Computed values

Compound; Space group; Case; Functional; Remark; Result
HfTaSi2; Pmm2; under an applied pressure of 2.5 GPa; DFT-PBE; -; density of states within about 0.4 eV of the Fermi energy 0.462 states/eV per atom
HfTi2VO8; P2; uniaxially strained by +2% along [010], zero transverse strain; DFT-PBE; doubtful; "density of states within about 0.4 eV of the Fermi energy 0.263 states/eV per atom; spin polarization around the Fermi energy 93.66 %"